Calculated properties

Within TM, the (001) surface plane of tetragonal NbGa [No. 141] (d_slab = 19.7 Å) is found to have an electron work function of 4.05 eV.
A neutral Ir vacancy (V_Ir) (site 1 of 3) in tetragonal Sr2Ir4AlGe3 [No. 115] (periodic cell with 30 atoms) was studied in r2SCAN+SOC, where its electronic DOS in a window of about ±0.4 eV centered on the Fermi energy equals 0.471 states/eV per atom.